Computed values

With PBE, we obtain for BaPtSi [P2_13] a DOS near EF (about ±0.4 eV) of 0.281 states/eV per atom.